Simulation summary

Within r²SCAN with HSE06 band edges, the Mg_{Al} defect in rhombohedral ZnAlAsS (space group No. 160) is found to have a transition level above valence band (0/-1) of 0.17 eV and a transition level below conduction band (0/-1) of 2.10 eV. The Mg_{Al} defect in rhombohedral K2LiAlH6 (space group No. 166) (3a position with (x, y, z) = (0, 0, 0)) was studied in r²SCAN with HSE06 band edges, where its transition level above valence band (+1/-1) equals 1.31 eV and its transition level below conduction band (+1/-1) equals 2.38 eV.